## ordered Hg0.25Cd0.75Cl2 in R-3m, Li_Cd
r2SCAN+rVV10 with HSE06 band edges results
remark: further charges may be stable
unpaired electron number in the q = 0 state: 1
unpaired electron number in the q = -1 state: 0.00

## Hf2N2Se in P6_3/mmc, v_Hf
r2SCAN with HSE06 band edges results
unpaired electron number in the q = -3 state: 1
unpaired electron number in the q = -4 state: 0.00

## TiGeO4 in Cmmm, v_O, Wyckoff position 4h (0.2, 0, 0.5)
r2SCAN with HSE06 band edges results
remark: further charges may be stable
unpaired electron number in the q = +2 state: 0.00
unpaired electron number in the q = +1 state: 1
unpaired electron number in the q = 0 state: 0.00

## K3AlAs2 in P-1, Al_As, lattice site 2i, frac. coords [0.3, 0.66, 0.81]
r2SCAN+rVV10 with HSE06 band edges results
unpaired electron number in the q = +1 state: 1
unpaired electron number in the q = 0 state: 2
unpaired electron number in the q = -1 state: 1

## Ga2AlSb3 in I-4m2, Si on Al's site
r2SCAN+rVV10 with HSE06 band edges results
unpaired electron number in the q = +1 state: 0.00
unpaired electron number in the q = 0 state: 1

## CuAlTeS in Cc, Si on Al's site
r2SCAN with HSE06 band edges results
unpaired electron number in the q = +1 state: 0.00
unpaired electron number in the q = 0 state: 1
unpaired electron number in the q = -1 state: 0.00

## 4H-SiC in P63mc, Mn on C's site, site 2a at 0 0 0.19
r2SCAN with HSE06 band edges results
unpaired electron number in the q = +2 state: 3
unpaired electron number in the q = +1 state: 2
unpaired electron number in the q = 0 state: 1
unpaired electron number in the q = -1 state: 0.00

## orthorhombic Zr2WO4(PO4)2, Cl_O, 8d site (0.15, 0.04, 0.93)
r2SCAN with HSE06 band edges results
unpaired electron number in the q = +1 state: 0.00
unpaired electron number in the q = 0 state: 1
unpaired electron number in the q = -1 state: 0.00

## rutile TiO2 in P42/mnm, Cl on O's site
r2SCAN with HSE06 band edges results
remark: further charges may be stable
unpaired electron number in the q = +1 state: 0.00
unpaired electron number in the q = 0 state: 1

## AgTaO3 in R-3c, Ta vacancy
r2SCAN with HSE06 band edges results
remark: further charges may be stable
unpaired electron number in the q = +3 state: 4
unpaired electron number in the q = -3 state: 2
unpaired electron number in the q = -5 state: 0.00

## Ca3SnTe4 in P4/mmm, Te vacancy, site 1d at 0.5 0.5 0.5
r2SCAN+rVV10 with HSE06 band edges results
unpaired electron number in the q = +2 state: 0.00
unpaired electron number in the q = +1 state: 1
unpaired electron number in the q = 0 state: 0.00
unpaired electron number in the q = -1 state: 1
unpaired electron number in the q = -2 state: 0.00

## 3R-MoSe2, Br_Se, Wyckoff position 3a (0, 0, 0.42)
r2SCAN+rVV10 with HSE06 band edges results
unpaired electron number in the q = +1 state: 0.00
unpaired electron number in the q = 0 state: 1